At the r2SCAN level, an O atom (bonded to 4 Zn; to 3 Zn without the defect; 3.60 Å from the defect) at interstitial H (charge +1; as a hydroxyl; nearest metals Zn at 2.5 Å, Zn at 2.5 Å, In at 2.7 Å, In at 2.9 Å and Zn at 3.1 Å) in non-crystalline In-Zn oxide of metal composition In:Zn = 1:2 (remark: such values missed their lab check; a learned potential made the glass; includes a lasting rearrangement of the glass) shows an electric quadrupole coupling constant C_Q of the O-17 nucleus of -2.51 MHz and an EFG asymmetry parameter η of 0.79.